Computed values

r²SCAN on r²SCAN+rVV10 geometries gives a surface O atom (bonded to Al, and to Mo of the adsorbate; 0.9 Å above the adsorbate-free surface's top heavy atom) beside intact adsorbed MoOCl4 on bare α-Al2O3(0001) (coverage 0.73 per nm²) (remark: partly dissociated, with a bond stretched by over 18%; a bond of the surface opens; less sure, as electrons probably drifted into a level that the hole pulls down) a QTAIM charge of O in the presence of the core hole, including the hole's charge of -0.75 e. r²SCAN gives the point defect Na_Hf in monoclinic hafnium(IV) oxide (charge -3, atom: O with 2 Hf at 1.94 to 2.02 Å and 1 Na at 2.21 Å, 2.2 Å from the defect) a ground-state partial charge on oxygen from Bader analysis of -1.26 e and a defect-induced change in the Bader charge on oxygen of 0.04 e. r²SCAN on r²SCAN+rVV10 geometries gives an O atom (bonded to C, and to Mo of the surface) of intact adsorbed RuCpEt(CO)2 on clean Mo(110) surface (adsorbate coverage of 0.89 per nm²) an initial-state Bader charge of O (no core hole) of -1.19 e, a QTAIM charge of O in the presence of the core hole, including the hole's charge of -0.78 e and a Bader electron gain ΔN of the adsorbate in response to core ionization (overestimates the transferred charge) of 0.86. r²SCAN on r²SCAN+rVV10 geometries predicts that an O atom (bonded to C and Si, and to Ru of the surface) of intact adsorbed SiMe3(OMe) on pristine RuAl(110) (adsorbate coverage of 1.00 per nm²) (remark: at best metastable, as a reacted form is lower) has an initial-state Bader charge of O (no core hole) of -1.36 e, a QTAIM charge of O in the presence of the core hole, including the hole's charge of -0.82 e and a Bader electron gain ΔN of the adsorbate in response to core ionization (overestimates the transferred charge) of 0.34. r²SCAN on r²SCAN+rVV10 geometries gives a surface O atom (bonded to H and Si, and to Ta of the adsorbate; donating an H bond to O; 0.1 Å below the adsorbate-free surface's top heavy atom) beside intact adsorbed TaCl5 on amorphous SiO2 with 4.1 OH groups/nm² (adsorbate coverage of 0.69 per nm²) (remark: one small patch, and a learned potential made the glass; the surface is metastable, as it has a lower form) an initial-state Bader charge of O (no core hole) of -1.51 e and a QTAIM charge of O in the presence of the core hole, including the hole's charge of -0.90 e. r²SCAN predicts that the point defect O_i in nickel monoaluminide (space group Pm-3m, no. 221) (other low-energy O position, 2 Al + 4 Ni coordination, distance to nearest ideal Al site 1.43 Å) has a QTAIM atomic charge q(O) of -1.55 e and an O Bader volume of 9.9 Å^3. r²SCAN predicts that an O atom (bonded to 3 Al at 1.76 to 2.13 Å; 3.8 Å into the amorphous Al2O3 from the electrode's outer plane) in a stack of TiN(001)–amorphous Al2O3–TiN(001) junction with O added at an areal density of 5.2 nm⁻² (remark: one small model of the interface; the stack has a lower, rebuilt form) has a ground-state atoms-in-molecules (AIM) charge on O of -1.70 e and a core-hole-induced increase in on-site electron occupation for bands within about 1 eV of E_F of 0.00. r²SCAN on r²SCAN+rVV10 geometries gives a surface O atom (bonded to C and Si; 1.1 Å below the adsorbate-free surface's top heavy atom) beside reacted F2 (split into F (on Si) and HF (with H from the slab, with no bond to the surface)) on (0001) surface of 4H-SiC with every top-layer Si atom terminated by a single OH (adsorbate coverage of 1.02 per nm²) (remark: an idealized termination; other products may be lower) an initial-state Bader charge of O (no core hole) of -1.35 e and a QTAIM charge of O in the presence of the core hole, including the hole's charge of -0.81 e. r²SCAN on r²SCAN+rVV10 geometries gives a surface O atom (bonded to H and 3 La; donating an H bond to O; 0.4 Å above the adsorbate-free surface's top heavy atom) beside reacted MeOH (split into CH3O (on La) and H (on La and O)) on bare hexagonal La2O3(0001) (coverage 0.83 per nm²) (remark: other products may be lower) an initial-state Bader charge of O (no core hole) of -1.41 e. r²SCAN on r²SCAN+rVV10 geometries gives an O atom (bonded to C and Ge; O-C 1.41 Å, O-Ge 1.88 Å) of gaseous bis(1-dimethylamino-2-methyl-2-propoxo)germanium (Ge(dmamp)2) (isolated molecule) an initial-state Bader charge of O (no core hole) of -1.22 e and a QTAIM charge of O in the presence of the core hole, including the hole's charge of -0.72 e. r²SCAN gives an Al_Ga-Si_Ga pair in indium gallium zinc oxide (space group P2/m, no. 10) (ordered rows of gallium and zinc, defect charge +1) a Bader charge of one O atom 3.3 Å from the defect center of -1.49 e, a Bader charge of one O atom 3.4 Å from the defect center of -1.43 e, a Bader charge of one O atom 3.5 Å from the defect center of -1.29 e, an average Bader charge of 4 Ga atoms 3.6 Å from the defect center of 1.93 e and an average Bader charge of 2 Zn atoms 4.3 Å from the defect center of 1.34 e. r²SCAN gives the point defect O_i in ordered Hf0.5Zr0.5O2 (space group Pc, no. 7) (polar orthorhombic, layer-by-layer Hf/Zr ordering on (001), defect charge -2) a Bader charge of one O atom 0.0 Å from the defect center of -1.26 e, an average Bader charge of 2 Zr atoms 2.1 Å from the defect center of 2.65 e, a Bader charge of one Hf atom 2.1 Å from the defect center of 2.64 e, a Bader charge of one O atom 2.3 Å from the defect center of -1.29 e, an average Bader charge of 3 O atoms 2.4 Å from the defect center of -1.31 e and a Bader charge of one O atom 2.5 Å from the defect center of -1.33 e.